Simulation summary

Compound, Symmetry, Case, Method, Remark, Result
SnS3, P21/m, -, r²SCAN+rVV10, -, density ρ 3.65 g/cm³; energy above the convex hull of competing phases 24 meV/atom; cohesive energy of the solid 3.54 eV per atom
orthorhombic WZnO₃, Fddd, -, HSE, -, calculated minimum direct band gap 1.68 eV; density ρ 8.46 g/cm³; energy above the convex hull of competing phases 95 meV/atom
monoclinic InGe₃N₃, P2₁/c, -, r²SCAN, -, calculated minimum direct band gap 0.39 eV
monoclinic InCu₃O₃, P2/c, -, r²SCAN, -, volume per atom 12.7 Å³ per atom
tetragonal MnGeO₄, I4₁md, -, a study of an altermagnet's splitting in HSE06 (with r²SCAN's k-mesh correction), from a coarse k-mesh, mean altermagnetic spin-splitting energy calculated with the HSE06 hybrid functional 0.051 eV
triclinic IrCoO₃, P1̄, -, r²SCAN+U, the magnetic order is undecided, largest local moment 2.52 Bohr magnetons; μ_0M_s 0.00 T
NiIrO3, P-1, -, r²SCAN+U, -, volume per atom 10.4 Å³ per atom
SbAsSe4, P-3m1, -, r²SCAN+rVV10, -, heat of formation -0.08 eV per atom
Nb2Fe3Si, P63/mmc, -, r²SCAN, -, G 109 GPa; Young's modulus of elasticity 272 GPa
LaYMo2N6, P21/m, -, r²SCAN, -, calculated energy gap 1.62 eV
orthorhombic GaIrAg₂, Amm2, -, r²SCAN, -, heat of formation -0.16 eV per atom
trigonal LaBaO₂, P3̄m1, -, r²SCAN, the magnetic order is undecided, magnetic moment 0.00 Bohr magnetons per atom
LiZn2CoMn2O8, C2221, -, r²SCAN+U, -, volume per atom 9.7 Å³ per atom
monoclinic BeOsKH₇, P2₁, -, r²SCAN, -, density ρ 3.64 g/cm³; energy above the convex hull of competing phases -67 meV/atom; cohesive energy of the solid 3.16 eV per atom
MgGeBi2, P-3m1, -, r²SCAN+rVV10, -, magnetic moment 0.00 Bohr magnetons per atom
cubic Sn₇Fe₃, Im3̄m, no spin, r²SCAN, -, density ρ 8.60 g/cm³; cohesive energy of the solid 3.36 eV per atom; DOS(EF) 0.893 per eV per atom